{"compound": "(1 0 0) V3SrO7 surface", "space_group": "Pnma, No. 62", "system": "Sr-terminated, with 2 O, O and 2 V beneath, from the bulk band edges", "method": "DFT-HSE06", "electron affinity [eV]": 0.4}
{"compound": "Sr2RhTaO6", "space_group": "I4/m", "system": "Rh on Ta's site", "method": "r2SCAN with HSE06 band edges", "remark": "further charges may be stable", "unpaired electrons (charge 0)": 2, "unpaired electrons (charge -1)": 1, "unpaired electrons (charge -2)": 0.00}
{"compound": "InP", "system": "Mo interstitial migration, zinc-blende, +1 charge state, unpaired electrons: 5", "method": "DFT-r2SCAN", "remark": "The test that the top is a first-order saddle didn't settle", "migration barrier (in all three dimensions) [eV]": 1.00}
{"compound": "TiRh3", "space_group": "Pm-3m", "system": "(100) surface, ending in 2 Rh over TiRh and, on the other side, ending in TiRh over 2 Rh", "method": "DFT-r2SCAN", "mean surface energy [J/m²]": 2.59, "mean tensile surface stress averaged over directions [N/m]": 2.3}